Computed values

Formula	Space group	Case	Theory	Remark	Result
Nb2AsP	Imm2	+2% biaxial strain in the (001) plane	PBE	doubtful	density of states within about 0.2 eV of the Fermi level 0.184 states/eV per atom
Cd2SnZnO4	Pm	-1.2% biaxial strain in the (001) plane	MACE-MPA-0+D3(BJ) (machine-learned potential)	-	volume 15 Å³ per atom
ordered Zr0.5Ti0.5Te2	-	two-dimensional crystal, +2.4% biaxial strain in its plane	PET-OMat-S (machine-learned potential)	without LO-TO splitting	highest zone-center phonon frequency 228 cm⁻¹
α-NaVO2	-	+3% biaxial strain in the (001) plane	PBEsol	not the ground state; without LO-TO splitting	highest zone-center phonon frequency 517 cm⁻¹